{"compound": "SrPt3", "space_group": "C2/m", "method": "HISS", "average DOS within approximately ±0.4 eV of the Fermi level [states/eV per atom]": 0.415}
{"compound": "BaPtSn3", "space_group": "I4mm", "method": "HSE06", "average DOS within approximately ±0.4 eV of the Fermi level [states/eV per atom]": 0.296}
{"compound": "RbCu2Br3 (rubidium copper bromide)", "space_group": "Cmcm", "system": "neutral vacant bromine site (5-fold site), 24-atom cell, from the pure elements", "method": "r2SCAN+D3(BJ)", "remark": "doubtful: it includes the strain energy of another functional's geometry", "defect formation energy [eV]": 3.81}
{"compound": "V4Cr2Mn3", "space_group": "P-3m1", "method": "PET-OMat-S (machine-learned potential)", "remark": "without LO-TO splitting", "highest phonon wavenumber at q = 0 (without LO–TO splitting) [1/cm]": 314}